Computed values

According to r2SCAN + Boltzmann transport with a constant mean free path, Ir3 Lu2 Si5 [Ibam, no. 72] (r2SCAN-relaxed structure, c < a < b) (remark: this method missed its lab check; the bands' parts of the mean Hall coefficient nearly cancel, so unequal scattering could change even its sign) has a 1/(e·abs(mean RH)) at 295 K of 1.55 ×10²² cm⁻³ and a μH(295 K) per nm of mean free path of 1.39 cm² V⁻¹ s⁻¹.
According to PBEsol + Boltzmann transport with a constant mean free path, CaCu5-type YCu5 [P6/mmm] (r2SCAN structure) (remark: the same calculation in r2SCAN missed its lab check; so anisotropic that a polycrystal's value can lie far from the mean) has a 1/(e·abs(mean RH)) at 295 K of 4.08 ×10²² cm⁻³ and a μH(295 K) per nm of mean free path of 1.59 cm² V⁻¹ s⁻¹.
According to r2SCAN + Boltzmann transport with a constant mean free path, Ga5 Zr3 [Cmcm, no. 63] (r2SCAN-relaxed structure, b < a < c) (remark: this method missed its lab check) has a 1/(e·abs(mean RH)) at 295 K of 1.01 ×10²² cm⁻³ and a μH(295 K) per nm of mean free path of 2.70 cm² V⁻¹ s⁻¹.
At the LAK + Boltzmann transport with a constant mean free path level, antiperovskite Y₃InC (cell and coordinates from the r²SCAN meta-GGA) (remark: the same calculation in r2SCAN missed its lab check; its Fermi surface is small, so slight doping could change this greatly) shows a 1/(e·abs(mean RH)) at 295 K of 0.0392 ×10²² cm⁻³ and a μH(295 K) per nm of mean free path of 7.20 cm² V⁻¹ s⁻¹.
According to HSE06 + Boltzmann transport with a constant mean free path, BaPdAs2 [Cmcm] (r2SCAN structure, axes c < a < b) (remark: the same calculation in r2SCAN missed its lab check; may not be converged; so anisotropic that a polycrystal's value can lie far from the mean) has a 1/(e·abs(mean RH)) at 295 K of 1.42 ×10²² cm⁻³ and a μH(295 K) per nm of mean free path of 1.84 cm² V⁻¹ s⁻¹.
At the LAK + Boltzmann transport with a constant mean free path level, Bi8 I1 Ni8 S1 [P4, no. 75] (cell and coordinates from the r²SCAN meta-GGA) (remark: the same calculation in r2SCAN missed its lab check; so anisotropic that a polycrystal's value can lie far from the mean) shows a 1/(e·abs(mean RH)) at 295 K of 1.29 ×10²² cm⁻³ and a μH(295 K) per nm of mean free path of 1.69 cm² V⁻¹ s⁻¹.
According to PBEsol + Boltzmann transport with a constant mean free path, D024 TiPt₃ (cell and coordinates from the r²SCAN meta-GGA) (remark: the same calculation in r2SCAN missed its lab check) has a 1/(e·abs(mean RH)) at 295 K of 0.296 ×10²² cm⁻³ and a μH(295 K) per nm of mean free path of 3.18 cm² V⁻¹ s⁻¹.
According to HSE06 + Boltzmann transport with a constant mean free path, B2 Ca3 Ni7 [R3̄m, no. 166] (cell and coordinates from the r²SCAN meta-GGA) (remark: the same calculation in r2SCAN missed its lab check; so anisotropic that a polycrystal's value can lie far from the mean) has a 1/(e·abs(mean RH)) at 295 K of 0.312 ×10²² cm⁻³ and a μH(295 K) per nm of mean free path of 5.33 cm² V⁻¹ s⁻¹.
At the LAK + Boltzmann transport with a constant mean free path level, Ca1 Ga2 Ni1 [Cmcm, no. 63] (relaxed using the r2SCAN functional, a the shortest axis and b the longest) (remark: the same calculation in r2SCAN missed its lab check) shows a 1/(e·abs(mean RH)) at 295 K of 14.8 ×10²² cm⁻³ and a μH(295 K) per nm of mean free path of 0.331 cm² V⁻¹ s⁻¹.
At the r2SCAN + Boltzmann transport with a constant mean free path level, Ga1 Lu6 Ni2 [Immm, no. 71] (r2SCAN-relaxed structure, a < b < c) (remark: this method missed its lab check; the bands' parts of the mean Hall coefficient nearly cancel, so unequal scattering could change even its sign) shows a 1/(e·abs(mean RH)) at 295 K of 1.91 ×10²² cm⁻³ and a μH(295 K) per nm of mean free path of 0.996 cm² V⁻¹ s⁻¹.
At the HSE06 + Boltzmann transport with a constant mean free path level, MoNiP [P-62m] (r2SCAN structure) (remark: the same calculation in r2SCAN missed its lab check) shows a 1/(e·abs(mean RH)) at 295 K of 1.00 ×10²² cm⁻³ and a μH(295 K) per nm of mean free path of 3.70 cm² V⁻¹ s⁻¹.
According to PBEsol + Boltzmann transport with a constant mean free path, As1 Pd2 [Cmc2₁, no. 36] (relaxed using the r2SCAN functional, a the shortest axis and b the longest) (remark: the same calculation in r2SCAN missed its lab check) has a 1/(e·abs(mean RH)) at 295 K of 3.20 ×10²² cm⁻³ and a μH(295 K) per nm of mean free path of 0.775 cm² V⁻¹ s⁻¹.
According to HSE06 + Boltzmann transport with a constant mean free path, anti-CdI2-type Ag₂F (cell and coordinates from the r²SCAN meta-GGA) (remark: the same calculation in r2SCAN missed its lab check; so anisotropic that a polycrystal's value can lie far from the mean) has a 1/(e·abs(mean RH)) at 295 K of 3.20 ×10²² cm⁻³ and a μH(295 K) per nm of mean free path of 0.821 cm² V⁻¹ s⁻¹.
According to PBEsol + Boltzmann transport with a constant mean free path, La1 Ni1 [Cmcm, no. 63] (relaxed using the r2SCAN functional, a the shortest axis and b the longest) (remark: the same calculation in r2SCAN missed its lab check; so anisotropic that a polycrystal's value can lie far from the mean) has a 1/(e·abs(mean RH)) at 295 K of 6.30 ×10²² cm⁻³ and a μH(295 K) per nm of mean free path of 0.828 cm² V⁻¹ s⁻¹.
According to LAK + Boltzmann transport with a constant mean free path, L10 TiAl (cell and coordinates from the r²SCAN meta-GGA) (remark: the same calculation in r2SCAN missed its lab check) has a 1/(e·abs(mean RH)) at 295 K of 49.8 ×10²² cm⁻³ and a μH(295 K) per nm of mean free path of 0.137 cm² V⁻¹ s⁻¹.
At the HSE06 + Boltzmann transport with a constant mean free path level, Al2 Mg1 Si2 [P3̄m1, no. 164] (cell and coordinates from the r²SCAN meta-GGA) (remark: the same calculation in r2SCAN missed its lab check) shows a 1/(e·abs(mean RH)) at 295 K of 0.270 ×10²² cm⁻³ and a μH(295 K) per nm of mean free path of 2.51 cm² V⁻¹ s⁻¹.